First-principles data

Crystal, Space group, System, Functional, Remark, Result
ZnBeS2, I-42d, -, HSE06, -, theoretical Eg^dir 4.15 eV
Fe7Sb, Im-3m, -, r2SCAN, -, "maximum local moment m_max 2.92 μ_B; magnetization 2.10 T; abs(P(EF)) 24 %; lowest energy among non-FM spin configurations, referenced to FM 236 meV per magnetic atom"
TlCu2GaSe4, Pmn2_1, -, r2SCAN, -, net magnetization 0.00 Bohr magnetons per atom
Ca2Fe3O8, P-1, -, HSE06, -, electronic band gap at the HSE06 level 2.63 eV
HgAuSCl, Pbcm, -, r²SCAN+D3, -, calculated density 7.64 g/cm³; energy relative to competing phases 42 meV/atom
W3Se4, R-3, -, r²SCAN+D4, -, theoretical band gap Eg 0.00 eV
LaMn3V4O12, C2/m, -, PBE+U, the magnetic order is undecided, net magnetization 0.50 Bohr magnetons per atom
CuSi2P3, Cc, spin-restricted, r2SCAN, -, heat of formation -0.28 eV atom⁻¹